First-principles data

| crystal | space group | method | remark | result | experiment |
|---|---|---|---|---|---|
| CrK3Cl5 | C2/c, #15 | r²SCAN+U+rVV10 | the magnetic order is undecided | maximum local magnetic moment 3.41 Bohr magnetons; magnetisation μ0M 0.20 T; lowest energy among non-FM spin configurations, referenced to FM 0.0 meV per magnetic atom | - |
| Fe2BaO4 | P6_322, #182 | r²SCAN+U | - | maximum local magnetic moment 3.63 Bohr magnetons; magnetisation μ0M 0.00 T; lowest energy among non-FM spin configurations, referenced to FM -353 meV per magnetic atom | Fe2BaO4 (Cmc21): ordered moment 4.58 μB (for Fe) |
| Fe7As | C2/m, #12 | DFT-r2SCAN | - | maximum local magnetic moment 2.78 Bohr magnetons; magnetisation μ0M 2.24 T; unsigned degree of spin polarisation at EF 13 %; lowest energy among non-FM spin configurations, referenced to FM 119 meV per magnetic atom | - |
| Fe4Ca2Sr2O9 | I4/mmm, #139 | DFT-r2SCAN | - | maximum local magnetic moment 3.50 Bohr magnetons; magnetisation μ0M 0.00 T; lowest energy among non-FM spin configurations, referenced to FM -133.5 meV per magnetic atom | - |